DFT results

W5Mo4Cr [P4/mmm] by r2SCAN => compression modulus 297 GPa
orthorhombic Mg2Pd3Pt3 [Pmmm] by r2SCAN => compression modulus 172 GPa